Compound  Case  Method  Remark  ΔE_removal at the most favorable site found, with any ligands drawn from the surface [eV]
initially clean Al(110) after adsorption of 4.4 Br atoms per nm²  removal of one surface atom as AlBr3(g), 0.90 nm² slab cell  r2SCAN+rVV10  not checked against measurements; an upper bound  2.02
initially clean Mo(100) after adsorption of 15.2 F atoms per nm²  removal of one surface atom as Mo(g), 0.79 nm² slab cell  r2SCAN+rVV10  not checked against measurements; an upper bound; r2SCAN+rVV10's magnetism here may be an artefact  7.30